Simulation summary

PdBi₂/ML antimonene contact by r2SCAN+rVV10 → Wad (unrelaxed) 0.346 J/m2, vertical distance between the monolayer and the surface 3.309 Å, contact work function 3.823 eV, ΔE_vac on adding the sheet 0.184 eV
Os(10-10)/ML MoTe₂ contact by r2SCAN+rVV10 → Wad (unrelaxed) 1.687 J/m2, vertical distance between the monolayer and the surface 2.354 Å, contact work function 5.154 eV, ΔE_vac on adding the sheet -0.785 eV
Ir(111)/ML SnS contact by r2SCAN+rVV10 (remark: the sheet didn't stay whole) → Wad (unrelaxed) 2.028 J/m2, vertical distance between the monolayer and the surface 2.352 Å, contact work function 5.615 eV, ΔE_vac on adding the sheet -1.527 eV
HfSiS/ML PtS₂ contact by r2SCAN+rVV10 → Wad (unrelaxed) 0.294 J/m2, vertical distance between the monolayer and the surface 3.196 Å, contact work function 4.729 eV, ΔE_vac on adding the sheet 0.240 eV